r²SCAN+rVV10 predicts that R3m RbIO3(11-20) on Fd-3m Si(110) has an interface separation energy of 2.09 J/m², a shortest interatomic distance across the interface of 1.61 angstrom and an interface dipole barrier of -0.244 eV. r²SCAN+rVV10 predicts that Si (100) with a tetragonal ZrO2 (001) overlayer, coincidence cell 2 has an interface separation energy of 1.34 J/m², a shortest interatomic distance across the interface of 1.71 angstrom and an interface dipole barrier of -0.510 eV. r²SCAN+rVV10 predicts that Fm-3m LaH2(111) on Pmc21 AlGaN2(010) [wurtzite (10-10)] (remark: this method failed a lab check: work of separation) has an interface separation energy of 1.81 J/m². r²SCAN+rVV10 gives cubic TaN (100) with a Nb5Te4 (100) overlayer an interface separation energy of 0.581 J/m², a shortest interatomic distance across the interface of 2.86 angstrom and a ΔΦ (Nb5Te4 relative to TaN) of 0.946 eV. r²SCAN+rVV10 gives SrHfO3 (010) with a Ge (100) overlayer an interface separation energy of 1.16 J/m², a shortest interatomic distance across the interface of 1.97 angstrom and an interface dipole barrier of 3.59 eV. r²SCAN+rVV10 predicts that F-43m ZnTe(100) on I-42m Cu2CdGeTe4(001) has an interface separation energy of 0.913 J/m², a shortest interatomic distance across the interface of 2.56 angstrom and an interface dipole barrier of 0.560 eV. r²SCAN+rVV10 predicts that P63/mmc CaIn2P2(10-10) on R-3m KErTe2(0001) has an interface separation energy of 0.309 J/m², a shortest interatomic distance across the interface of 3.09 angstrom and an interface dipole barrier of 2.44 eV. r²SCAN+rVV10 predicts that Ge (110) with a Bi2O2Te (103) overlayer, coincidence cell 2 has an interface separation energy of 1.10 J/m² and a shortest interatomic distance across the interface of 1.87 angstrom. r²SCAN+rVV10 gives NbAs2 (20-1) with a Ti4O5 (001) overlayer an interface separation energy of 1.97 J/m², a shortest interatomic distance across the interface of 2.51 angstrom and a ΔΦ (Ti4O5 relative to NbAs2) of -3.02 eV. r²SCAN+rVV10 gives TlBiS2 (10-14) with a Ti3AlN (110) overlayer (remark: this method failed a lab check: work of separation) an interface separation energy of 3.28 J/m². r²SCAN+rVV10 predicts that hexagonal MoTe2 (0001) with an YVO4 (100) overlayer has an interface separation energy of 0.368 J/m², a shortest interatomic distance across the interface of 3.12 angstrom and an interface dipole barrier of 0.217 eV. r²SCAN+rVV10 predicts that Ge (100) with a KMgF3 (100) overlayer has an interface separation energy of 0.512 J/m², a shortest interatomic distance across the interface of 2.54 angstrom and an interface dipole barrier of -0.898 eV.